Computed values

r²SCAN predicts that a neutral Ni-on-Ta antisite in TaNiGe (space group P-62m) (27-atom cell) has a mean outward shift of the defect site's first shell of neighbours of -0.019 Å and a largest shift of a host atom of 0.253 Å.
r²SCAN predicts that a neutral missing O atom (site 4 of 4) in TiI2O7 (space group Cmc21, orthorhombic) (periodic cell with 40 atoms) has a mean outward shift of the defect site's first shell of neighbours of 0.235 Å and a largest shift of a host atom of 0.715 Å.
r²SCAN gives a neutral missing Pd atom (11-fold site) in NbPd5Zn (space group P4/mmm, tetragonal) (periodic cell with 28 atoms) a mean outward shift of the defect site's first shell of neighbours of -0.044 Å and a largest shift of a host atom of 0.139 Å.
r²SCAN gives a neutral missing Ga atom in Sc4RuInGa2 (space group R-3m, rhombohedral) (periodic cell with 32 atoms) a mean outward shift of the defect site's first shell of neighbours of -0.044 Å and a largest shift of a host atom of 0.232 Å.
r²SCAN gives a neutral missing Cd atom (next to 4 Se) in MgCd5S2Se4 (space group R3, rhombohedral) (periodic cell with 24 atoms) a mean outward shift of the defect site's first shell of neighbours of -0.158 Å and a largest shift of a host atom of 0.225 Å.
r²SCAN predicts that neutral Ti on the Cu site in TiRhPdCu (space group Pmmm, orthorhombic) (periodic cell with 32 atoms) has a mean outward shift of the defect site's first shell of neighbours of 0.037 Å and a largest shift of a host atom of 0.151 Å.
r²SCAN gives a neutral missing Pt atom in PtAu7 (space group Fm-3m, cubic) (periodic cell with 32 atoms) a mean outward shift of the defect site's first shell of neighbours of -0.037 Å and a largest shift of a host atom of 0.037 Å.
r²SCAN predicts that neutral Sc on the Al site in YSc2Al (space group P4/mmm, tetragonal) (periodic cell with 32 atoms) has a mean outward shift of the defect site's first shell of neighbours of 0.044 Å and a largest shift of a host atom of 0.063 Å.